DFT results

Be2SnGeAs4 [I-4, No. 82], (001) in-plane biaxial strain of +2%
functional: r2SCAN meta-GGA
lowest optical phonon at the zone centre (negative if imaginary): 93.76 cm⁻¹